* β-silicon nitride, K at an interstitial site: r2SCAN (remark: this charge state isn't settled) r_min(K–N), charge state q = -1 2.50 Å